Simulation summary

We ran PET-OMat-S (machine-learned potential) on Mn3FeAu2C2 (Pm) and found that its shear sound speed (polycrystalline) is 2.360 km s⁻¹ and its Θ$_{D}$ (elastic) is 345.2 K.

We ran DFT-r2SCAN on TaNbAs2 (Pc) and found that its shear sound speed (polycrystalline) is 3.159 km s⁻¹ and its Θ$_{D}$ (elastic) is 403.0 K.

We ran PET-OMat-S+D3(BJ) (machine-learned potential) on K$_{4}$SnPbSe$_{2}$Te$_{2}$ (Pm) and found that its shear sound speed (polycrystalline) is 1.145 km s⁻¹ and its Θ$_{D}$ (elastic) is 112.9 K.

When CdZn$_{3}$Te$_{3}$Se (Pmm2) is calculated with MACE-MPA-0 (machine-learned potential), the shear sound speed (polycrystalline) is 1.861 km s⁻¹ and the Θ$_{D}$ (elastic) is 199.9 K.

We ran DFT-PBEsol on Li$_{2}$CaMgBrCl$_{5}$ (P1) and found that its shear sound speed (polycrystalline) is 2.447 km s⁻¹ and its Θ$_{D}$ (elastic) is 291.1 K.

We ran DFT-HSE06 on CoPt$_{2}$Cu (P4/mmm) and found that its shear sound speed (polycrystalline) is 2.059 km s⁻¹ and its Θ$_{D}$ (elastic) is 286.2 K.

When Ga$_{4}$PAs$_{2}$Sb (Pmm2) is calculated with DFT-r2SCAN, the shear sound speed (polycrystalline) is 2.967 km s⁻¹ and the Θ$_{D}$ (elastic) is 341.7 K.

We ran Stillinger-Weber (force field) on Cd$_{6}$SeS$_{3}$Te$_{2}$ (C2) and found that its shear sound speed (polycrystalline) is 2.303 km s⁻¹ and its Θ$_{D}$ (elastic) is 250.8 K.

We ran PET-OMat-S (machine-learned potential) on Ba2Mn2FeCoP4 (C222) and found that its shear sound speed (polycrystalline) is 2.825 km s⁻¹ and its Θ$_{D}$ (elastic) is 352.6 K.

When Ca4SeS5 (Cm) is calculated with DFT-PBEsol, the shear sound speed (polycrystalline) is 2.381 km s⁻¹ and the Θ$_{D}$ (elastic) is 284.4 K.

When La$_{2}$RuAlO$_{6}$ (R$\bar{3}$) is calculated with DFT-PBEsol, the shear sound speed (polycrystalline) is 2.897 km s⁻¹ and the Θ$_{D}$ (elastic) is 430.7 K.

We ran PET-OMAD-S (machine-learned potential) on Ti$_{4}$NiPt$_{3}$Ge$_{4}$ (P$\bar{4}$3m) and found that its shear sound speed (polycrystalline) is 2.681 km s⁻¹ and its Θ$_{D}$ (elastic) is 349.8 K.